Simulation summary

Compound; Symmetry; Case; Functional; Result
NbWCo10; P312; pressurized to 3 GPa; GGA-PBEsol; "density of states within about 0.4 eV of the Fermi level 1.349 states/eV per atom; spin polarisation near the Fermi level -24.79 %; largest spin moment on one atom 1.015 μB"
HfCu4Zn; F-43m; -; vdW-DF3-opt1; density of states within about 0.2 eV of the Fermi level 0.198 states/eV per atom
In4SSeTe4; Cm; -; r²SCAN+D3(BJ); volume 29.3 Å³/atom
InGaAs2; R-3m; +1.5% biaxial strain in the (11-20) plane; BLYP; "density of states within about 0.2 eV of the Fermi level 0.568 states/eV per atom; mean Fermi velocity 7.433 10⁵ m/s"